First-principles data

hcp copper | LDA | density of states N(E) averaged over approximately EF ± 0.2 eV: 0.335 states/eV per atom | mean Fermi speed: 9.536 10⁵ m/s